First-principles data

DFT (r2SCAN) gives trigonal CaIn₂C₂ (space group No. 164) a volume per atom of 16.6 Å³ per atom.